Computed values

Formula; Case; Method; Remark; EB(O 1s) (adsorbate-free surface E_vac = 0, calibrated to one experimental line) [eV]; EB(O 1s) − EB(substrate O 1s) [eV]; O 1s initial-state shift vs. the substrate line [eV]; Relaxation contribution to the O 1s chemical shift with respect to the substrate peak [eV]
clean amorphous InGaZnO4; "surface O atom (bonded to Ga and In, and to Al of the adsorbate; 0.2 Å below the adsorbate-free surface's top heavy atom) beside reacted AlMe3 (split into C2H6Al (on O and Zn) and CH3 (on In)), θ = 0.86 nm⁻²"; r²SCAN ΔSCF on r²SCAN+rVV10 geometries; "its lab check passed, but had no case like this; one small patch, and a learned potential made the glass; other products may be lower"; 536.74; 0.70; 0.23; 0.47